DFT results

Within r2SCAN+rVV10, ZrO$_{2}$:Tb (Pca2₁, 12.5% cation-site substitution, 3.12% of O sites vacant for charge balance) (σ = 0, single SQS configuration, Zr$_{28}$Tb$_{4}$O$_{62}$) (remark: a more distorted form of the stress-free polar phase is lower) is found to have a mean static permittivity (at fixed strain) of 26.4, a static permittivity along the long axis a (at fixed strain) of 20.7, a static permittivity along b (at fixed strain) of 25.8 and a static permittivity along the polar axis c (at fixed strain) of 32.5.

monoclinic (P21/c) ZrO2 with Si on 3.12% of the cation sites and Ti on 3.12% of the cation sites (stress-free, one quasi-random Zr30SiTiO64 cell) was studied in hybrid DFT (HSE06), where its mean static permittivity (at fixed strain) equals 19.7, its lowest principal static permittivity (at fixed strain) equals 16.6, its middle principal static permittivity (at fixed strain) equals 20.3 and its highest principal static permittivity (at fixed strain) equals 22.3.